Calculated properties

Q: What does PBE give for VZnAl4 (space group P6322)?
A: The highest spin magnetic moment among all atomic sites is 1.340 μ_B.

Task: estimate the LDA result for orthorhombic Fe2CoPd3Ni2 intermetallic (space group Pmmm, no. 47).
Answer: electron spin polarization in an energy window around E_F -54.62 % and highest spin magnetic moment among all atomic sites 2.853 μ_B

Q: What does optB88-vdW give for NaLiClBr (space group R3m) (at 0.5 GPa)?
A: The mean atomic volume is 21.1 Å3/atom.

Q: What does PBE give for tetragonal ordered Sr0.5Ca0.5ZrO3 (space group P4/mmm, no. 123)?
A: The lowest optical-branch frequency at the BZ center (negative for an imaginary mode) is -147.3 cm-1.

Task: estimate the SevenNet-0 (machine-learned potential) result for monoclinic ordered Si2Ge0.5Sn0.5C (space group Pm, no. 6) (under biaxial strain of +3% in the (100) plane).
Answer: mean atomic volume 16.8 Å3/atom

Task: estimate the PBE result for tetragonal lanthanum niobate (space group I41/a, no. 88) (under biaxial strain of +1.5% in the (001) plane) (remark: doubtful).
Answer: conduction-band effective mass 3.42 m_0

Task: estimate the PBEsol result for FePd2Pt (space group Pmmm) (+0.8% uniaxial strain along [010]).
Answer: electronic density of states near the Fermi level (within about 0.2 eV) 0.973 states/eV per atom, mean magnitude of the group velocity on the Fermi surface 3.196 10⁵ m/s, electron spin polarization in an energy window around E_F -31.61 %, highest spin magnetic moment among all atomic sites 3.108 μ_B, energy difference ΔE with respect to the unstrained lattice 0.379 meV atom⁻¹ and uniaxial stress (+ tensile, − compressive) 1.115 GPa

Task: estimate the rVV10 result for PbCdO2 (space group P4/mmm).
Answer: mean atomic volume 16.1 Å3/atom

Task: estimate the PBEsol result for orthorhombic BaGa2Al2 intermetallic (space group Imm2, no. 44).
Answer: E_f -0.36 eV/atom

Q: What does PBE give for trigonal MnFe2 intermetallic (space group P-3m1, no. 164) (under biaxial strain of +1.5% in the (0001) plane)?
A: The magnetization M is 1.70 Bohr magnetons per atom.

Task: estimate the LDA result for trigonal HfSi5C3Ge3 (space group P3m1, no. 156).
Answer: calculated E_g 0.00 eV

Q: What does PBE give for B2NP (space group R3m) (+1% biaxial strain in the (0001) plane)?
A: The energy difference ΔE with respect to the unstrained lattice is 2.633 meV atom⁻¹ and the average in-plane stress (σ_xx + σ_yy)/2 (tensile > 0) is 4.867 GPa.